crystal  symmetry  functional  result
Sr₃Mg₇In₄  No. 12  DFT (r2SCAN)  average volume per atom 27.9 Å³ per atom
Hf₃NiPd₃As₄  No. 6  DFT (r2SCAN)  occupation n_5d per Hf atom 3.1; Hf 5d-band center vs. EF (occupied states) -3.26 eV; occupation n_3d per Ni atom 8.9; Ni 3d-band center vs. EF (occupied states) -2.04 eV; occupation n_4d per Pd atom 9.2; Pd 4d-band center vs. EF (occupied states) -3.75 eV